Simulation summary

| crystal | space group | theory | bulk modulus B_0 [GPa] |
|---|---|---|---|
| beta-AlLi | No. 227 | r2SCAN | 50 |
| triclinic C8H16Ba2O14 | No. 2 | r2SCAN+rVV10 | 34 |